Computed values

| Compound | Space group | Theory | Superconducting temperature by isotropic Eliashberg theory [K] |
|---|---|---|---|
| Sc3S4 | I4/mmm | isotropic Eliashberg theory in r²SCAN | 0.0 |